## Be7SiN6 in R-3m, temperature: 300
Boltzmann equation in r2SCAN results
⟨Γ/ω⟩ (phonon BTE, r2SCAN, 300 K): 9.32 %

## tungsten iron germanide (WFeGe) in F-43m
r2SCAN results
net magnetic moment μ: 0.00 μ_B/atom